First-principles data

## Y3Al4 (space group Cmcm)
r2SCAN results
ρλ product along the least favorable axis: 34.7 ×10⁻¹⁶ Ω m²

## Rb2Bi2S3F2 (space group C2/m)
r²SCAN+rVV10 results
effective hole mass parallel to b: 0.72 m_0
hole eff. mass (10° from a): 0.79 m_0
hole effective mass at 10 degrees from the direction perpendicular to the ab plane: 3.8 m_0